Simulation summary

[r²SCAN] CaY3 (P63/mmc), (0001) slab, 11.4 Å film: average nearest-neighbour interatomic distance = 3.563 Å, extent of the slab's atomic coordinates along the surface normal = 8.953 Å, smallest interatomic separation = 3.535 Å
[r²SCAN] CrNi2 (I4/mmm), (001) slab, 21.3 Å film: average nearest-neighbour interatomic distance = 2.432 Å, extent of the slab's atomic coordinates along the surface normal = 19.49 Å, smallest interatomic separation = 2.422 Å
[r²SCAN] HfNi4P2 (P42/mnm), (001) slab, 7.1 Å film: average nearest-neighbour interatomic distance = 2.271 Å, extent of the slab's atomic coordinates along the surface normal = 5.479 Å, smallest interatomic separation = 2.178 Å
[GGA-PBEsol] Ca2Pt2Pd2P3 (I-4m2), (100) slab, 8.2 Å film: average nearest-neighbour interatomic distance = 2.459 Å, extent of the slab's atomic coordinates along the surface normal = 6.519 Å, smallest interatomic separation = 2.244 Å
[rev-vdW-DF2] GaBr2, (001) film, about 10 Å thick, with Cl for the outermost Br: average nearest-neighbour interatomic distance = 2.431 Å, vertical height h between the lowest and highest atoms = 8.788 Å, first-neighbor distance from a substitutional site to the film's host atoms = 2.200 Å
[r²SCAN] Ca2LaAg2Ge2 (R-3m), (11-20) slab, 6.8 Å film: average nearest-neighbour interatomic distance = 2.827 Å, extent of the slab's atomic coordinates along the surface normal = 5.581 Å, smallest interatomic separation = 2.600 Å
[HSE] MoZnInF6 (P312), (11-20) slab, 11.0 Å film: average nearest-neighbour interatomic distance = 2.062 Å, extent of the slab's atomic coordinates along the surface normal = 10.27 Å, smallest interatomic separation = 1.867 Å
[r²SCAN] LaScSe2 (R-3m), (11-20) surface, 15.9 Å film: average nearest-neighbour interatomic distance = 2.774 Å, extent of the slab's atomic coordinates along the surface normal = 14.34 Å, smallest interatomic separation = 2.562 Å